DFT results

PBEsol predicts that RuCoNiSi6 (space group P3m1) has an atomic volume of 13 Å^3/atom. optB88-vdW predicts that BaSrZrTiO6 (space group F-43m) has an atomic volume of 14 Å^3/atom. MACE-MPA-0 (machine-learned potential) gives HfTiSe4 (space group P-4m2) an atomic volume of 23 Å^3/atom. PET-MAD-S 1.6 (machine-learned potential) gives CdZnTe2 (space group Pmm2) (under biaxial strain of +1.5% in the (001) plane) an atomic volume of 32 Å^3/atom.